Task: estimate the PBEsol ΔSCF on r2SCAN+rVV10 geometries result for a C atom (in C5H7O2; bonded to 3 H and C; one of 2 alike) of reacted acetylacetone (enol) (split into C5H7O2 (on Ti) and H (on O)) on clean rutile TiO<sub>2</sub>(110) surface (coverage 0.87 per nm²) (remark: not checked against measurements; other products may be lower).
Answer: C 1s binding energy shift referenced to gas-phase 2,4-pentanedione (C bonded to 3 H and C), mean over 2 such atoms -0.24 eV

Task: estimate the PBEsol ΔSCF on r2SCAN+rVV10 geometries result for a C atom (in C10H24N3W; bonded to 3 H and C; 4.8 Å above the adsorbate-free surface's top heavy atom; one of 3 alike) of the adsorbed product of the step O-H* + W(NtBu)2(NMe2)2 → O-W(NtBu)2(NMe2)* + HNMe2 on HfO<sub>2</sub>(-111) (monoclinic, hydroxylated, 2.3 terminal OH nm⁻² + 2.3 bridging OH nm⁻²) (coverage 0.76 per nm²) (remark: not checked against measurements; the product may have lower forms).
Answer: core-level C 1s binding-energy shift (relative to C bonded to 3 H and C in gaseous W(NtBu)2(NMe2)2) 0.11 eV

Q: What does HSE06 ΔSCF on r2SCAN+rVV10 geometries give for a C atom (in C10H31N5Ta, which has no bond to the surface; bonded to 3 H and N; one of 10 alike) of reacted Ta(NMe2)5 (turned into C10H31N5Ta (with H from the slab, with no bond to the surface)) on (0001) face of beta-Si<sub>3</sub>N<sub>4</sub> bearing 6.0 OH and 6.0 NH species per square nanometre (coverage 0.67 per nm²) (remark: not checked against measurements; the surface is metastable, as it has a lower form; other products may be lower)?
A: The core-level C 1s binding-energy shift relative to C bonded to 3 H and N in gaseous Ta(NMe2)5 is 1.23 eV.

Task: estimate the PBEsol ΔSCF on r2SCAN+rVV10 geometries result for a C atom (bonded to 2 H, C and Al) of intact adsorbed AlEt3 on bare cubic TaN(100), distorted (coverage 0.65 per nm²) (remark: not checked against measurements; the thin slab distorts; the surface is metastable, as it has a lower form; the slab is probably too thin, so it may be 0.4 eV off; the hole is probably overscreened in this small cell).
Answer: core-level C 1s binding-energy shift (relative to C bonded to 2 H, C and Al in gaseous AlEt3, after adding the adsorbate-free surface's work function) -1.50 eV

Task: estimate the PBEsol ΔSCF on r2SCAN+rVV10 geometries result for a C atom (bonded to 3 H and N; one of 8 alike) of intact adsorbed Ti(NMe2)4 on GaN(10-10) (clean surface) (coverage 1.01 per nm²) (remark: not checked against measurements; partly dissociated, with a bond stretched by over 18%).
Answer: carbon 1s core-level binding-energy shift relative to C bonded to 3 H and N in gaseous Ti[N(CH3)2]4, mean of 8 atoms of this kind -0.24 eV

Task: estimate the PBEsol ΔSCF on r2SCAN+rVV10 geometries result for a C atom (bonded to 3 C) of intact adsorbed Ru(EtCp)2 on unpassivated germanium (100) in the p(2×2) tilted-dimer structure (coverage 0.78 per nm²) (remark: not checked against measurements; partly dissociated, with a bond stretched by over 18%; less sure, as electrons probably drifted into a level that the hole pulls down).
Answer: core-level C 1s binding-energy shift (relative to C bonded to 3 C and Ru in gaseous Ru(EtCp)2) -0.76 eV

Q: What does r2SCAN ΔSCF on r2SCAN+rVV10 geometries give for a C atom (in C6H14NSi; bonded to 3 H and C; one of 4 alike) of reacted SiH3(NiPr2) (split into C6H14NSi (on Pt) and 3 × H (on Pt)) on Pt(111) (clean surface) (coverage 0.94 per nm²) (remark: not checked against measurements; other products may be lower)?
A: The E<sub>B</sub>(C 1s) + Φ(adsorbate-free surface) − E<sub>B</sub>(C 1s, C bonded to 3 H and C in SiH<sub>3</sub>(NiPr<sub>2</sub>) gas) is -0.22 eV, the initial-state contribution to the C 1s core-level shift relative to C bonded to 3 H and C in gas-phase SiH<sub>3</sub>(NiPr<sub>2</sub>) (work function of the adsorbate-free surface added) is 1.25 eV and the C 1s binding-energy shift due to final-state screening (relative to C with bonds to 3 H and C in SiH<sub>3</sub>(NiPr<sub>2</sub>) vapour, after adding the adsorbate-free surface's work function) is -1.47 eV.

Task: estimate the CCSD(T) with a fixed core hole on r2SCAN+rVV10 geometries result for a C atom (bonded to 2 H and C) of gaseous isobutene (isolated molecule).
Answer: C 1s binding energy shift relative to C bonded to 4 H in gas-phase CH<sub>4</sub> -0.91 eV

Q: What does RPBE ΔSCF on r2SCAN+rVV10 geometries give for a C atom (in CF; bonded to F, and to 2 Si and 2 Ti of the surface) of reacted CF2 (split into CF (on Si and Ti) and F (on Ti)) on bare TiSi<sub>2</sub> (001) substrate (C54 phase) (coverage 0.64 per nm²) (remark: not checked against measurements; the thin slab distorts; the surface is metastable, as it has a lower form; other products may be lower)?
A: The E<sub>B</sub>(C 1s) + Φ(adsorbate-free surface) − E<sub>B</sub>(C 1s of C bonded to 2 F in gas-phase CF<sub>2</sub>) is -9.48 eV.

Task: estimate the r2SCAN ΔSCF on r2SCAN+rVV10 geometries result for a C atom (in C5H2F6O2; bonded to H and 2 C) of reacted hexafluoroacetylacetone (enol) (inserted into a surface Si-Si bond) on F–Si(100)(2×1) with one Si–F bond per dimer atom (coverage 0.85 per nm²) (remark: not checked against measurements; other products may be lower).
Answer: C 1s CLS (ref. C bonded to H and 2 C in Hhfac gas) -1.42 eV, initial-state part of the C 1s shift (relative to C bonded to H and 2 C in gaseous Hhfac) 0.22 eV and final-state (screening) part of the C 1s shift (relative to C bonded to H and 2 C in gaseous Hhfac) -1.64 eV

Q: What does PBEsol ΔSCF on r2SCAN+rVV10 geometries give for a C atom (bonded to 3 H and C; one of 12 alike) of intact adsorbed Hf(OtBu)4 on bare Ru(0001) (coverage 0.63 per nm²) (remark: not checked against measurements)?
A: The core-level C 1s binding-energy shift (relative to C bonded to 3 H and C in gaseous Hf(OtBu)4, after adding the adsorbate-free surface's work function) is -0.56 eV.

Task: estimate the HSE06 ΔSCF on r2SCAN+rVV10 geometries result for a C atom (in C6H17N2OZr; bonded to 3 H and N; C-N 1.44 Å) of the adsorbed product of the step O-Zr(NEtMe)3* + H2O → O-Zr(NEtMe)2(OH)* + HNEtMe (earlier: Zr(NEtMe)4 binds at O-H and loses NEtMe as HNEtMe) on α-cristobalite SiO<sub>2</sub> (101) with silanol number α<sub>OH</sub> = 4.9 nm⁻² (single silanols) (coverage 0.61 per nm²) (remark: not checked against measurements; the product may have lower forms).
Answer: C 1s chemical shift relative to C bonded to 3 H and N in gaseous tetrakis(ethylmethylamido)zirconium, averaged over 4 such atoms -0.10 eV

Q: What does HSE06 ΔSCF on r2SCAN+rVV10 geometries give for a C atom (in a molecule with no bond to the surface; bonded to H, 2 C and Ru; one of 4 alike) of intact adsorbed tricarbonyl(1,3-cyclohexadiene)ruthenium on hydroxylated α-Al<sub>2</sub>O<sub>3</sub>(0001) surface with 15.3 bridging OH groups per nm² (coverage 0.73 per nm²) (remark: not checked against measurements)?
A: The core-level C 1s binding-energy shift (relative to C bonded to H, 2 C and Ru in gaseous Ru(chd)(CO)3, a mean over 4 such atoms) is -1.28 eV.

Task: estimate the r2SCAN ΔSCF on HSE06 geometries result for a C atom (bonded to 1 P at 1.92 Å and 3 Si at 1.92 to 1.95 Å; bonded to the added P; 1.2 Å into the 4H-SiC from the interface at the Si face (0001) of 4H-SiC) at a Si dangling bond (backed by three C) with P in place of the Si (charge 0; 0.5 Å into the 4H-SiC from the interface at the Si face (0001) of 4H-SiC) in a stack of SiO<sub>2</sub> on 4H-SiC(0001) and (000-1) (model 3) (remark: atoms' shifts narrowly missed their lab check; one small model of the interface).
Answer: C 1s binding energy minus its average over interior sites of the 4H-SiC without the defect 0.72 eV

Q: What does RPBE ΔSCF on r2SCAN+rVV10 geometries give for a C atom (in C2H6N; bonded to 3 H and N; one of 2 alike) of reacted Ta(NMe2)5 (split into C8H24N4Ta (on W) and C2H6N (on W)) on W(110) (clean surface) (coverage 0.88 per nm²) (remark: not checked against measurements; other products may be lower)?
A: The C 1s BE shift (adsorbate-free surface WF added, ref. C bonded to 3 H and N in PDMAT gas) is -0.30 eV.

Task: estimate the r2SCAN ΔSCF on r2SCAN+rVV10 geometries result for a C atom (bonded to 3 H and Al, and to Ni of the surface) of intact adsorbed AlMe2(OiPr) on clean (010)-oriented NiSi surface (Pnma convention, b shorter than a and c) (coverage 0.44 per nm²) (remark: not checked against measurements; the thin slab distorts; the surface is metastable, as it has a lower form; at best metastable, as a reacted form is lower).
Answer: ΔBE (C 1s, adsorbate-free surface WF added) vs. C bonded to 3 H and Al in the gas-phase DMAI monomer, AlMe2(OiPr) -1.20 eV, initial-state part of the C 1s shift (relative to C bonded to 3 H and Al in gaseous AlMe2(OiPr), after adding the adsorbate-free surface's work function) 1.28 eV and final-state (screening) part of the C 1s shift (relative to C bonded to 3 H and Al in gaseous AlMe2(OiPr), after adding the adsorbate-free surface's work function) -2.48 eV

Task: estimate the PBEsol ΔSCF on r2SCAN+rVV10 geometries result for a C atom (in CH3Al; bonded to 3 H and Al) of reacted AlHMe2 (split into CH3Al (on Co), H (on Co) and CH3 (on Co)) on Co(0001) (clean surface) (coverage 1.19 per nm²) (remark: not checked against measurements; other products may be lower; the hole is probably overscreened in this small cell).
Answer: core-level C 1s binding-energy shift (relative to C bonded to 3 H and Al in gaseous AlHMe2, after adding the adsorbate-free surface's work function) -0.91 eV

Task: estimate the PBEsol ΔSCF on r2SCAN geometries result for C on B's site next to N on B's site in h-BN (P63/mmc) (at the measured lattice, charge -1, atom: C with 3 N at 1.28 to 1.42 Å, part of the defect) (remark: such values missed their lab check).
Answer: C 1s core-level shift with respect to C_N in the -1 charge state 5.55 eV

Q: What does r2SCAN ΔSCF give for a complex of a vanadium-for-Si substitution and a Be-for-Si substitution in 4H-SiC (4H polytype, charge -1, on the Si site with 4 C at 1.88 to 1.89 Å and the Si site with 4 C at 1.89 to 1.90 Å, atom: C with 1 V at 1.83 Å, 2 Si at 1.85 to 1.86 Å and 1 Be at 2.05 Å, 1.8 Å from the defect) (remark: such values missed their lab check)?
A: The ΔE<sub>B</sub>(C 1s) relative to the same site in the perfect lattice is -0.94 eV, the C 1s core-level binding energy shift relative to the average over C sites in the perfect crystal is -0.97 eV, the initial-state component of the carbon 1s XPS chemical shift, referenced to the same crystallographic site in the defect-free host is -0.52 eV and the final-state term of the C 1s CLS (referenced to the equivalent site in the defect-free bulk) is -0.42 eV.

Task: estimate the PBEsol ΔSCF on r2SCAN+rVV10 geometries result for a C atom (bonded to 2 H, C and Ga; C-C 1.52 Å, C-Ga 2.03 Å) of intact adsorbed GaEt3 on surface-hydroxylated m-ZrO<sub>2</sub>(-111) (4.5 OH_br/nm²) (coverage 0.75 per nm²) (remark: not checked against measurements; a bond of the surface opens).
Answer: C 1s XPS binding-energy shift relative to C bonded to 2 H, C and Ga in gas-phase TEG -1.18 eV

Q: What does r2SCAN ΔSCF on r2SCAN+rVV10 geometries give for a C atom (in C4H10Ga; bonded to 2 H, C and Ga; C-C 1.53 Å, C-Ga 1.96 Å) of reacted GaEt3 (split into C4H10Ga (on O) and C2H5 (on Ga)) on bare β-Ga<sub>2</sub>O<sub>3</sub> (010) surface (coverage 0.73 per nm²) (remark: not checked against measurements; the surface is metastable, as it has a lower form; other products may be lower)?
A: The C 1s XPS binding-energy shift relative to C bonded to 2 H, C and Ga in gas-phase TEG is 0.12 eV, the initial-state C 1s core-level binding-energy shift relative to C bonded to 2 H, C and Ga in GaEt3(g) is 1.14 eV and the final-state (screening) part of the C 1s shift (relative to C bonded to 2 H, C and Ga in gaseous GaEt3) is -1.02 eV.

Q: What does PBEsol ΔSCF on r2SCAN+rVV10 geometries give for a C atom (bonded to 3 H and C) of intact adsorbed (1,3-cyclohexadiene)(methylcyclopentadienyl)iridium on bare Cu(111) (coverage 0.67 per nm²) (remark: not checked against measurements; partly dissociated, with a bond stretched by over 18%)?
A: The core-level C 1s binding-energy shift (relative to C bonded to 3 H and C in gaseous Ir(MeCp)(chd), after adding the adsorbate-free surface's work function) is -1.00 eV.

Task: estimate the PBEsol ΔSCF on r2SCAN+rVV10 geometries result for a C atom (in CO; bonded to O, and to O of the surface) of reacted Cr(CO)6 (split into C4CrO4 (on Ir), CO2 (with O from the slab, with no bond to the surface) and CO (on Ir)) on Ir(111)-(2×2)-O (θ = 1/4, fcc sites) (coverage 0.98 per nm²) (remark: not checked against measurements; other products may be lower).
Answer: C 1s CLS with the bare substrate's work function added, vs. gaseous Cr(CO)<sub>6</sub> (C site bonded to O and Cr) 0.97 eV